| crystal | symmetry | system | functional | remark | energy of substitution [eV] |
|---|---|---|---|---|---|
| In2AuTi | P4/mmm | indium-site lead (PbIn), 1 in 16 | r2SCAN+SOC | doubtful: it includes the strain energy of another functional's geometry | 0.79 |
| Y2Au3Ga4Al | C222 | Li substituting for Ga (site 3 of 3), 1 in 12 | HSE06 | - | 0.78 |
| CuPN2 | I-42d | Te substituting for Cu, 1 in 8 | HSE06 | - | 6.40 |
| Pd2In3 | P-3m1 | Y substituting for Pd, 1 in 18 | mBEEF | doubtful: it includes the strain energy of another functional's geometry | 1.81 |